First-principles data

Q: What does DFT-r2SCAN give for SnGeSi10 (#8)?
A: The calculated band gap is 0.4 eV.

Q: What does DFT-PBEsol give for SiGe5N8 (I-4)?
A: The calculated band gap is 2.1 eV.

Task: estimate the GW (G0W0 from PBE) result for AlBN2 (#160) (pressurized to 5 GPa).
Answer: calculated band gap 4.6 eV

Q: What does PW91 give for Tl3SbTe3 (#160) (+1.5% shear deformation between [1-100] and [0001])?
A: The calculated band gap is 0.6 eV.

Q: What does DFT-r2SCAN give for SnSi2C3 (#8) (+0.75% (001) biaxial strain)?
A: The calculated band gap is 1.3 eV.

Task: estimate the r2SCAN+rVV10 result for InSb (#129).
Answer: calculated band gap 0.0 eV
When InSb (sphalerite, F-43m) is measured, the band gap is 0.17 eV (300 K, direct).

Task: estimate the PBE0@PBE result for InGaB2N4 (#38).
Answer: calculated band gap 3.8 eV

Q: What does r2SCAN+rVV10 give for W2Si3C5 (#119)?
A: The calculated band gap is 0.0 eV.

Q: What does B3LYP give for zinc blende ZnO?
A: The calculated band gap is 2.7 eV.
Experiment gives it a band gap of 3.27 eV (zinc blende).

Q: What does DFT-PBE give for ZrTiSi2 (#31) (under uniaxial strain of -3% in the [100] direction)?
A: The calculated band gap is 0.0 eV.

Q: What does LAK give for InScO3 (#156)?
A: The calculated band gap is 2.8 eV.

Task: estimate the DFT (LDA) result for Pb2ScBiO6 (P4/mmm) (at 6 GPa).
Answer: calculated band gap 0.0 eV